Calculated properties

trigonal Cu<sub>8</sub>H in No. 164
functional: r2SCAN+rVV10
density: 9.10 g/cm³
energy above competing phases: 45 meV/atom
cohesive energy: 3.88 eV/atom
states at Fermi level: 0.26 per eV per atom

orthorhombic Cs<sub>6</sub>Rb<sub>3</sub>AuO in No. 63, non-spin-polarized
functional: r2SCAN meta-GGA
density: 2.53 g/cm³
cohesive energy: 1.49 eV/atom
states at Fermi level: 0.611 per eV per atom

monoclinic CaCuGe<sub>3</sub> in No. 10
functional: r2SCAN meta-GGA
density: 5.55 g/cm³
energy above competing phases: 61 meV/atom
cohesive energy: 3.84 eV/atom
states at Fermi level: 0.27 per eV per atom

Ca4C in Pm-3m
functional: r2SCAN meta-GGA
density: 1.92 g/cm³
energy above competing phases: 298 meV/atom
cohesive energy: 2.99 eV/atom
states at Fermi level: 0.15 per eV per atom

rhombohedral CsPrS<sub>2</sub> in No. 166
functional: r2SCAN+rVV10
density: 4.46 g/cm³
energy above competing phases: -137 meV/atom

hexagonal Hf<sub>2</sub>NiAs<sub>2</sub> in No. 194
functional: r2SCAN meta-GGA
density: 11.09 g/cm³
energy above competing phases: 12 meV/atom
cohesive energy: 5.63 eV/atom
states at Fermi level: 0.13 per eV per atom

cubic Ba<sub>3</sub>CaPd<sub>3</sub>Si<sub>20</sub> in No. 223
functional: r2SCAN meta-GGA
density: 4.02 g/cm³
energy above competing phases: 23 meV/atom
cohesive energy: 4.55 eV/atom
states at Fermi level: 0.30 per eV per atom

tetragonal Li<sub>4</sub>Rh in No. 87
functional: DFT (PBEsol)
density: 2.90 g/cm³
states at Fermi level: 0.50 per eV per atom

BaCd4S5 in P-4m2
functional: r2SCAN+rVV10
density: 4.87 g/cm³
energy above competing phases: 46 meV/atom
cohesive energy: 3.38 eV/atom

FeCo6Cu in Fm-3m
functional: r2SCAN meta-GGA
density: 8.88 g/cm³
energy above competing phases: 121 meV/atom
cohesive energy: 4.53 eV/atom
states at Fermi level: 0.69 per eV per atom

triclinic Ca<sub>8</sub>Cr<sub>3</sub>RhV<sub>4</sub>O<sub>24</sub> in No. 2
functional: r2SCAN+U
density: 4.53 g/cm³
energy above competing phases: 46 meV/atom

trigonal K<sub>6</sub>Hf<sub>2</sub>ZrTe<sub>6</sub>Cl<sub>3</sub> in No. 162
functional: r2SCAN+rVV10
density: 4.71 g/cm³
energy above competing phases: 32 meV/atom
cohesive energy: 3.92 eV/atom
states at Fermi level: 0.24 per eV per atom

rhombohedral RbGeI<sub>3</sub> in No. 160
functional: r2SCAN+rVV10
density: 2.65 g/cm³
energy above competing phases: 166 meV/atom
cohesive energy: 2.57 eV/atom

ZrSe2S in P21/m
functional: r2SCAN+rVV10
density: 5.13 g/cm³
energy above competing phases: -22 meV/atom
cohesive energy: 4.95 eV/atom

tetragonal NiO<sub>2</sub> in No. 136, non-spin-polarized
functional: r2SCAN meta-GGA
density: 5.80 g/cm³
cohesive energy: 4.20 eV/atom
states at Fermi level: 0.862 per eV per atom

tetragonal WTc<sub>3</sub> in No. 131
functional: r2SCAN meta-GGA
density: 13.34 g/cm³
energy above competing phases: 102 meV/atom
cohesive energy: 6.58 eV/atom
states at Fermi level: 0.98 per eV per atom

triclinic Sr<sub>2</sub>LaAgHf<sub>2</sub>Zr<sub>2</sub>O<sub>12</sub> in No. 1
functional: r2SCAN meta-GGA
density: 7.04 g/cm³
energy above competing phases: 38 meV/atom
cohesive energy: 6.84 eV/atom

cubic ordered InAs<sub>0.125</sub>P<sub>0.875</sub> in No. 216
functional: r2SCAN+rVV10
density: 4.87 g/cm³
energy above competing phases: 2 meV/atom
cohesive energy: 3.42 eV/atom

trigonal LiY<sub>6</sub>Al<sub>3</sub>S<sub>14</sub> in No. 143
functional: r2SCAN+rVV10
density: 3.65 g/cm³
energy above competing phases: 8 meV/atom
cohesive energy: 5.44 eV/atom

tetragonal PbAl<sub>2</sub>Te<sub>4</sub> in No. 97
functional: r2SCAN meta-GGA
density: 5.57 g/cm³
energy above competing phases: 37 meV/atom
cohesive energy: 3.24 eV/atom

rhombohedral K<sub>2</sub>Sc<sub>2</sub>Se<sub>3</sub> in No. 166
functional: r2SCAN meta-GGA
density: 3.32 g/cm³
energy above competing phases: 52 meV/atom
cohesive energy: 4.04 eV/atom
states at Fermi level: 0.41 per eV per atom

orthorhombic AgCu<sub>3</sub>O<sub>2</sub> in No. 64
functional: r2SCAN+U
density: 6.46 g/cm³
energy above competing phases: 63 meV/atom

Ba2PI in R-3m
functional: r2SCAN+rVV10
density: 4.50 g/cm³
energy above competing phases: -84 meV/atom
cohesive energy: 4.07 eV/atom
measured: density 4.48 g/cm³ (anti-α-NaFeO2 type)

YZr4N4 in I4/m
functional: r2SCAN+rVV10
density: 6.76 g/cm³
energy above competing phases: 37 meV/atom
cohesive energy: 7.08 eV/atom
states at Fermi level: 0.33 per eV per atom